Computed values

r²SCAN run on c-indium(III) oxide, N-Si pair (N_O–Si_In), charge +4, C1 symmetry, local vibrational mode: the highest of 6 found about its light atoms, shared by the defect's Si and N (remark: its lab check passed, but had no case like this; the defect has a further local mode, which wasn't calculated) finished: change in harmonic wavenumber when the defect's silicon-28 atom is replaced by silicon-30 = -3.8 cm^-1, harmonic ¹⁴N → ¹⁵N isotope shift for the defect N atom = -23.6 cm^-1
r²SCAN+rVV10 run on N atom adsorbed on the amorphous Ta2O5 surface at 4.7 OH/nm², coverage 0.79 per nm² (remark: not checked against measurements; one small patch, and a learned potential made the glass; the surface is metastable, as it has a lower form; a bond of the surface opens) finished: adsorbate binding energy Eb (more negative = stronger binding) = -1.52 eV, adsorption energy per half N2 molecule consumed, free N2 as reference = 3.27 eV